{"formula": "V_O near the a-Al2O3/1L-MoS2 interface", "case": "a-Al2O3 side, 6.2 Å from interface 1, site with 3 Al nearest neighbors", "xc": "HSE06+D3(BJ)", "remark": "one site in one model; shallow levels aren't counted; a nearby site is lower; a lower state of another sort isn't counted; includes a wider rearrangement of the stack; a lower structure may be missing", "stable charge state q for all Fermi levels in the gap of the MoS2 monolayer [e]": 2}
{"formula": "V_O near the a-HfO2/1L-MoS2 interface", "case": "a-HfO2 side, 4.3 Å from interface 2, site with 4 Hf nearest neighbors", "xc": "TASK", "remark": "one site in one model; shallow levels aren't counted; includes a wider rearrangement of the stack; a lower structure may be missing", "stable charge state q for all Fermi levels in the gap of the MoS2 monolayer [e]": 2}